Within PBEsol, a neutral N vacancy in Ti2Mo2CN (I-4m2) (30-atom cell, from the pure elements) is found to have a defect formation energy of 3.45 eV.
Li₃Ti₂Ni₂O₈ (C2/m, No. 12) was studied in LDA, where its a equals 9.830 angstrom, its unit cell dimension b equals 5.760 angstrom and its lattice constant c equals 5.771 angstrom.
Measurements on HfS2 (P-3m1) find a band gap of 1.96 eV (n-type). 1T-HfS2 (P-3m1) was studied in r2SCAN+rVV10, where its theoretical VBM–CBM gap equals 1.14 eV.
The (0001) surface of hexagonal Na₃Bi (P6₃/mmc, No. 194) (19.2 Å thick) was studied in MACE-MPA-0 (machine-learned potential), where its E_surf equals 0.21 J/m^2.